With r2SCAN meta-GGA, we obtain for B2 YRh (space group Pm-3m) an e-ph coupling constant of 0.104 and an electronic mean free path at T = 300 K of 25.29 nm.